Calculated properties

Q: What does r2SCAN+rVV10 on r2SCAN geometries give for one impact of a neutral 50 eV Ar atom on β-phase Si₃N₄(0001), clean and reconstructed (polar angle 0°, aim offset 0.1 Å from the middle of the largest open gap between the top atoms, incoming line 0.24 Å from N (1.7 Å below top) and 1.54 Å from Si (1.9 Å below top), 0 K substrate, at the moment the projectile feels the largest force) (remark: not checked against measurements; one trajectory, not a mean)?
A: The potential energy V (zero for the slab at rest with the projectile far away) is 12.34 eV.

Task: estimate the PBEsol on r2SCAN geometries result for one impact of a neutral 50 eV Ar atom on p(2×2) asymmetric-dimer model of clean Si(100) (incident at 30° from the normal, on a line that passes 0.69 Å from Si at the top and 1.27 Å from Si 1.4 Å below the top, slab at 0 K, at the moment of the greatest force on the projectile) (remark: not checked against measurements; one trajectory, not a mean).
Answer: potential energy V (zero for the slab at rest with the projectile far away) 16.41 eV

Q: What does PBEsol on r2SCAN geometries give for one impact of a neutral 25 eV Ne atom on fluorinated (1̄11)-oriented surface of monoclinic-phase HfO₂ with fluorine at 18.3 atoms per square nanometre (perpendicular incidence, path 1.14 Å from F lying 1.0 Å above the top and 1.30 Å from Hf lying 0.5 Å below the top, slab temperature 0 K, at the time of largest force on the projectile) (remark: not checked against measurements; one trajectory, not a mean)?
A: The potential energy V (zero for the slab at rest with the projectile far away) is 5.42 eV.

Q: What does r2SCAN give for one impact of a neutral 25 eV Ar atom on clean (100) surface of TiN (impacting along the normal, in-plane distances 0.63 Å from the uppermost N and 1.49 Å from Ti 0.2 Å below the top, at 0 K, when the force on the projectile peaks) (remark: not checked against measurements; one trajectory, not a mean)?
A: The potential energy V (zero for the slab at rest with the projectile far away) is 14.74 eV.

Task: estimate the r2SCAN+rVV10 on r2SCAN geometries result for one impact of a neutral 50 eV Ar atom on unsupported ML h-BN (incident along the normal, aimed at a point 0.1 Å from the highest B atom, on a line that passes 0.10 Å from B at the top and 1.38 Å from N at the top, slab at 0 K, at the moment of the greatest force on the projectile) (remark: not checked against measurements; one trajectory, not a mean).
Answer: potential energy V (zero for the slab at rest with the projectile far away) 21.74 eV